DFT results

1. BiPd₆Ti (space group P4/mmm), neutral palladium vacancy (next to 2 Bi, 8 Pd and 2 Ti), 32-atom supercell: DFT-r2SCAN electronic density of states near the Fermi level (within about 0.4 eV) 0.519 states/eV per atom
2. Zr3CuAl3Ge2 (space group P-62m), neutral Ge vacancy, 27-atom cell: DFT-HSE06 electronic density of states near the Fermi level (within about 0.4 eV) 0.406 states/eV per atom
3. Ti₅Ge₃O (space group P6₃/mcm), substitutional zirconium impurity at the titanium site (8-fold site), sublattice concentration 1/20: DFT-HSE06 electronic density of states near the Fermi level (within about 0.4 eV) 0.382 states/eV per atom
4. AgIrRu₆ (space group P4/mmm), neutral silver vacancy, 32-atom supercell: DFT-PBEsol electronic density of states near the Fermi level (within about 0.4 eV) 1.238 states/eV per atom
5. PdPt₂Si₄ (space group R3̄m), neutral interstitial nitrogen, 28-atom supercell: DFT-PBEsol electronic density of states near the Fermi level (within about 0.4 eV) 0.325 states/eV per atom
6. Cu3Au-type Ir₃V: rVV10 electronic density of states near the Fermi level (within about 0.4 eV) 0.730 states/eV per atom
7. ZrPd2Ag (space group P4/mmm), neutral Pd vacancy, 32-atom cell: DFT-r2SCAN electronic density of states near the Fermi level (within about 0.4 eV) 0.416 states/eV per atom
8. Mn5NiS8 (space group I-4m2), Co substituting for Mn (6-fold site), 1 in 10: DFT-r2SCAN electronic density of states near the Fermi level (within about 0.4 eV) 0.502 states/eV per atom, DOS spin polarization near EF 25.99 %, net magnetic moment of the simulation cell (spin only) 12.89 μ_B, maximum atom-resolved spin moment 3.732 μ_B
9. GaTi₄C₂Se (space group P6̄m2), substitutional niobium impurity at the titanium site (site 2 of 2), sublattice concentration 1/16: DFT-HSE06 electronic density of states near the Fermi level (within about 0.4 eV) 0.227 states/eV per atom
10. InNi₂CoSb (space group P6̄m2), substitutional tin impurity at the indium site, sublattice concentration 1/6: DFT-r2SCAN (remark: doubtful: the cells may be in different spin or electronic states, so their differences needn't come from the stated change) electronic density of states near the Fermi level (within about 0.4 eV) 0.706 states/eV per atom
11. W₃NbS₆Te₂ (space group Cm), neutral sulfur vacancy (site 2 of 6), 24-atom supercell: MS0 electronic density of states near the Fermi level (within about 0.4 eV) 0.311 states/eV per atom
12. TaV2Ni (space group Ama2): SOGGA electronic density of states near the Fermi level (within about 0.4 eV) 1.254 states/eV per atom, ΔE_mix vs. Pm3̄n Ta₃Ni and Pm3̄n V₃Ni 31.49 meV/atom
13. Ti4Mo4C3N5 (space group P3m1): DFT-HSE06 electronic density of states near the Fermi level (within about 0.4 eV) 0.372 states/eV per atom
14. Sc2Ir5B2Si (space group P4/mbm): DFT (LDA) electronic density of states near the Fermi level (within about 0.4 eV) 0.257 states/eV per atom
15. Sr4CaZn (space group P4/mmm): r²SCAN+SOC electronic density of states near the Fermi level (within about 0.4 eV) 1.058 states/eV per atom
16. Zr₂Hf₆N (space group Fm3̄m), substitutional lead impurity at the hafnium site, sublattice concentration 1/24: DFT-HSE06 electronic density of states near the Fermi level (within about 0.4 eV) 0.787 states/eV per atom
17. Pd₄MgCa₂Sb₃ (space group P4̄m2): DFT-PBEsol electronic density of states near the Fermi level (within about 0.4 eV) 0.474 states/eV per atom
18. Cu₃AsSSe₃ (space group Cm), substitutional bismuth impurity at the arsenic site, sublattice concentration 1/4: OFR2 electronic density of states near the Fermi level (within about 0.4 eV) 0.444 states/eV per atom
19. Ga₂ZnY (space group P4/mmm), substitutional calcium impurity at the yttrium site, sublattice concentration 1/8: DFT-PBEsol electronic density of states near the Fermi level (within about 0.4 eV) 0.360 states/eV per atom
20. ZnLa₂Ca (space group P4/mmm), neutral interstitial lanthanum, 32-atom supercell: DFT-PBEsol electronic density of states near the Fermi level (within about 0.4 eV) 1.210 states/eV per atom
21. InAuSb (space group F4̄3m): optPBE-vdW electronic density of states near the Fermi level (within about 0.4 eV) 0.553 states/eV per atom
22. Sc₃Te₂S₂ (space group P1̄), substitutional bromine impurity at the sulfur site, sublattice concentration 1/10: DFT-r2SCAN electronic density of states near the Fermi level (within about 0.4 eV) 0.376 states/eV per atom
23. AlCu₃Ni₄ (space group Pmm2), substitutional tin impurity at the aluminum site, sublattice concentration 1/4: DFT-r2SCAN electronic density of states near the Fermi level (within about 0.4 eV) 0.783 states/eV per atom
24. NiCo₇Ru₄ (space group P3m1): DFT-r2SCAN electronic density of states near the Fermi level (within about 0.4 eV) 0.969 states/eV per atom, DOS spin polarization near EF -26.44 %, maximum atom-resolved spin moment 1.974 μ_B